Ni$_{5}$Si$_{3}$ (nickel silicide) [I4cm] | r2SCAN | reflectance at a wavelength of 450 nm: 44 % | reflectance at a wavelength of 550 nm: 52 % | reflectance at a wavelength of 633 nm: 55 % | reflectance at a wavelength of 650 nm: 56 %
Rh2SbO6 [P42/mnm] | r2SCAN | Rh spin moment magnitude (with SOC): 0.26 μ_B | total spin magnetic moment with spin-orbit coupling: 0.98 μB per formula unit
C$_{22}$H$_{24}$Eu$_{2}$O$_{16}$ [P-1] | r²SCAN+rVV10 | elastic constant C$_{11}$: 54.8 GPa | elastic constant C$_{12}$: 10.5 GPa | elastic constant C$_{13}$: 13.7 GPa | elastic constant C$_{22}$: 49.8 GPa | elastic constant C$_{23}$: 25.5 GPa | elastic constant C$_{33}$: 88.5 GPa
V2RhC [R-3m] | r2SCAN | imaginary part of the interband dielectric function at 0.5 eV: 69 | imaginary part of the interband dielectric function at 0.75 eV: 57 | imaginary part of the interband dielectric function at 1 eV: 43 | imaginary part of the interband dielectric function at 1.25 eV: 49 | imaginary part of the interband dielectric function at 1.5 eV: 41 | imaginary part of the interband dielectric function at 2 eV: 26
Br$_{4}$OReTl [C2/m] | r²SCAN+rVV10 | ΔE$_{f}$: -0.85 eV atom⁻¹
intermetallic La$_{5}$RuBi$_{2}$ [Pnma] | r²SCAN+rVV10 | volume per atom: 31.7 Å3/atom
MgInTe2 [R-3m] | r²SCAN+rVV10 | worst-axis resistivity scaling figure of merit ρ$_{0}$ × λ: 26.9 ×10⁻¹⁶ Ω m²
intermetallic Ag$_{6}$Al [I4/mmm] | r2SCAN | imaginary part of the interband dielectric function at 3 eV: 4.3 | imaginary part of the interband dielectric function at 5 eV: 3.5
AsFO [P2$_{1}$] | r²SCAN+rVV10 shifted to the HSE06 gap | refractive index (589 nm, nearly ⊥ bc plane): 1.72 | RI at 589 nm (3° from the c axis): 1.77 | RI at 589 nm (along b): 1.80
K2PrErSe4 [P2/m] | r²SCAN+rVV10 | hole effective mass along a: 0.53 mₑ | hole effective mass along [010]: 0.54 mₑ | out-of-plane hole effective mass (⊥ ab): 2.8 mₑ
ordered CrSeI$_{0.5}$Br$_{0.5}$ [Pmm2] | r²SCAN+rVV10 | bromine 4p occupation number per atom: 5.4 | occupied Br 4p band center relative to the valence band maximum: -2.95 eV
intermetallic BaIn$_{2}$GaSn [Imm2] | r2SCAN | imaginary part of the interband dielectric function at 0.5 eV: 34 | imaginary part of the interband dielectric function at 0.75 eV: 29 | imaginary part of the interband dielectric function at 1 eV: 26 | imaginary part of the interband dielectric function at 1.25 eV: 25 | imaginary part of the interband dielectric function at 1.5 eV: 25 | imaginary part of the interband dielectric function at 2 eV: 26